Computed values

According to r²SCAN, Zr solute at the (10-12)[1-210] symmetrical tilt grain boundary in hcp Ru (1 solute atom per 0.69 nm²) (remark: not checked against measurements) has a free-surface segregation energy from a substitutional site in bulk Ru (negative if bound) (solute at its most stable site on either fracture surface) of -1.60 eV.